First-principles data

isolated HfO₂(011) slab of 5 cation layers cleaved from the bulk polar orthorhombic Pmn21 phase, planes indexed using lattice constants 3.4, 5.1, 3.8 Å, surface oxygen replaced by NH, 2 on each face of the 43 Å² cell by r²SCAN+rVV10 (remark: not checked against measurements) => parent-crystal ΔE vs. bulk monoclinic (P21/c) 109.9 meV per cation
reaction Ir(C2H4)2(acac)* → Ir(C2H4)(acac)* + C2H4* on Ir(211) precovered with 7.7 NH per nm², 1.82 nm² cell, acac: acetylacetonate by r²SCAN+rVV10//rev-vdW-DF2 (remark: the same calculation in rev-vdW-DF2 missed its lab check on clean surfaces' barriers; the barrier may be far too high, as the path may not begin at the reactant's lowest pose; any barrier to entering the layer is left out) => saddle-point energy with respect to the gaseous reactant -0.99 eV
AlH₃(N(CH₃)₃)* on Cl-precovered Mo(110) (8.0 Cl/nm²), surface cell area 1.12 nm² by RPBE//rev-vdW-DF2 (remark: the same calculation in rev-vdW-DF2 missed its lab check on clean surfaces; the layer rearranges into a higher form than its reference, and a lower one may exist; it may split as it lands; an adsorbed state may be short-lived) => adsorption energy penalty vs. the clean surface (positive = weaker binding) 2.28 eV
polar orthorhombic (Pca21) HfO2 with Gd on 12.5% of the cation sites and compensating vacancies on 3.12% of the O sites, clamped to the polar phase's (001) plane at 0% biaxial strain, in its own lowest orientation, one quasi-random Hf28Gd4O62 cell by GGA-PBEsol (remark: not checked against measurements; 4f levels left out) => calculated band gap (counting any defect levels) 3.8 eV
amorphous SiO₂ with 4.1 OH/nm², reaction O-H* + O-GeH3* → (O)2GeH2* + H2 (later ligand exchange; following O-H* + Ge2H6 → O-GeH3* + GeH4; the grafted Ge is bonded to one O of the surface; GeH3 = germyl), 1.45 nm² surface cell by rev-vdW-DF2//r²SCAN+rVV10 (remark: not checked against measurements; may be largely strain; one patch of a glass that a learned potential made) => reaction energy including product desorption 0.42 eV, reaction energy ΔE before by-product desorption, products adsorbed 0.34 eV, energy needed to release the adsorbed product into the gas phase 0.08 eV
A-type La₂O₃, Zr on the La site adjacent to Hf on the La site, charge +1, spin 1/2, about Cs symmetry, nucleus: Hf with 6 O at 2.12 to 2.14 Å, part of the defect, 4.0 Å from the atom with the most spin by DD-PBE0 on HSE06 geometries (remark: this charge is never the stable one; the isotropic part lacks core polarization) => ¹⁷⁷Hf isotropic hyperfine parameter a_iso 17.9 MHz, ¹⁷⁷Hf anisotropic hyperfine parameter b (A∥ = a + 2b) 0.58 MHz
MoP in P6̄m2, solute In atoms, chemical-potential range limited by precipitation of the pure elements or by vacancies forming spontaneously, without other compounds as competing phases by PBEsol on r²SCAN geometries (remark: the same calculation in r2SCAN missed its lab check; this route is in doubt) => activation energy for Mo-vacancy-mediated diffusion at equilibrium under Mo-rich conditions, referenced to the most stable site 8.34 eV, activation energy for Mo-vacancy-mediated diffusion at equilibrium under P-rich conditions, referenced to the most stable site 4.62 eV
NiSi2 in Fm-3m, interstitial Ti next to a vacancy of Ni, in a hole beside the vacant site by RPBE + defect scattering theory (remark: not checked against measurements; the real crystal may never be dilute in its defects) => Δρ_0/c in the dilute limit 19.5 μΩ cm per at.%
interfacial diffusion of P at the Cu(111)/β-Si₃N₄(0001) coincidence interface, 9:1 coincidence cell, rotation angle 0°, Si₃N₄ strained by -0.3% and -0.3% by RPBE (remark: the same calculation in r2SCAN missed its lab check; an idealized interface; may depend on the cell's width) => change in diffusion activation energy from bulk to boundary (direction of lowest activation energy) -0.07 eV, segregation-corrected activation energy difference, Q_gb + E_seg − Q_bulk (easiest direction) -0.50 eV
proton-transfer transition state of the gas-phase ligand exchange TiF₄ + CH₃C(O)OH → Ti(CH₃C(O)O)F₃ + HF, on the S = 0 spin surface by ωB97X-D3(BJ) => absolute value of the imaginary frequency 140 1/cm, total Hirshfeld charge of the reactant 1 fragment -0.06 e
cubic In₂O₃, Tc on the In site, charge +2, spin 1, on the In site with 6 O at a mean 2.19 Å, about C2 symmetry, nucleus: O with 1 Tc at 1.92 Å and 3 In at 2.31 to 2.36 Å, 1.92 Å from the atom with the most spin, mean of 2 alike by HSE => a_iso(¹⁷O) -4.06 MHz, anisotropic part b of the ¹⁷O hyperfine interaction (A∥ = a_iso + 2b) 4.08 MHz, electric quadrupole interaction constant eQV_zz/h of O-17 3.22 MHz, EFG asymmetry (V_xx − V_yy)/V_zz 0.68, Voronoi spin population of the atom 0.089 electrons, PAW-sphere s spin population of the atom 0.001 electrons
gaseous CrO2Br2, name: dibromodioxochromium by binary-encounter-Bethe (BEB) theory on G0W0 levels//ωB97X-D3(BJ) (remark: not checked against measurements) => maximum total electron ionization cross section σ_max 14.0 Å², electron ionization (EI) cross-section peak energy 76 eV